Simulation summary

## Cu(111) with one Cu atom 2.1 Å below the surface replaced by Pd
rev-vdW-DF2 results
vertical position of Pd above the clean surface's outermost atoms: -2.04 Å
off-site relaxation distance of palladium: 0.02 Å
r(Pd–nearest Cu): 2.58 Å
Bader charge of the palladium atom: -0.36 e
maximum displacement of the host atoms: 0.07 Å

## stepped Ir(211) with one Ir atom at a depth of 2.2 Å replaced by Pd
rev-vdW-DF2 results
vertical position of Pd above the clean surface's outermost atoms: -2.29 Å
off-site relaxation distance of palladium: 0.05 Å
r(Pd–nearest Ir): 2.68 Å
Bader charge of the palladium atom: 0.05 e
maximum displacement of the host atoms: 0.03 Å